crystal & symmetry & system & method & result \\
\hline
orthorhombic SnZrSi$_{2}$O$_{8}$ & Immm, No. 71 & (001) in-plane biaxial strain of -4.5% & rigid-ion Morse (force field) & energy relative to the unstrained cell 109.1 meV/atom; mean in-plane stress, positive in tension -41.31 GPa \\
tetragonal Ru$_{2}$Ta$_{3}$ & P4/mmm, No. 123 & at 3 GPa & DFT-PBEsol & lattice constant a 3.173 Å; lattice constant c 15.62 Å; density 15.73 g/cm³; mean distance to the nearest neighbour 2.726 Å; shortest distance from Ta to its first shell of neighbours 2.705 Å; longest distance from Ta to its first shell of neighbours 3.273 Å \\
Sc2In2GaN5 & Cm & - & DFT-r2SCAN & hole mass (harmonic mean over directions) 0.493 m_e \\
Cu2CoNi9O16 & P-4m2 & - & PBE+U & calculated gap between filled and empty bands at the mesh's k-points, which can be wider than the band gap (0 if under 0.1 eV) 0.00 eV \\